Q: What does r2SCAN+rVV10 give for a surface Si atom (bonded to 2 Si and 4 Ti, and to B of the adsorbate; 0.1 Å above the adsorbate-free surface's top heavy atom) beside reacted B2H6 (rearranged) on bare C54-TiSi2(001) (coverage 0.64 per nm²) (remark: the thin slab distorts; the surface is metastable, as it has a lower form; other products may be lower)?
A: The shortest Si-Si bond distance is 2.55 angstrom, the largest bonded Si–Si distance is 2.56 angstrom, the shortest Si-Ti bond distance is 2.66 angstrom, the length of the longest silicon–titanium bond is 2.87 angstrom and the silicon–boron bond distance to the adsorbate is 2.05 angstrom.

Q: What does r2SCAN+rVV10 give for a surface Si atom (bonded to 3 Si, and to C of the adsorbate; 0.4 Å below the adsorbate-free surface's top heavy atom) beside intact adsorbed HCOOH on p(2×2) asymmetric-dimer reconstruction of clean Si(100) (surface concentration Γ = 0.85 nm⁻²) (remark: at best metastable, as a reacted form is lower)?
A: The shortest Si-Si bond distance is 2.33 angstrom, the largest bonded Si–Si distance is 2.34 angstrom and the silicon–carbon bond distance to the adsorbate is 2.00 angstrom.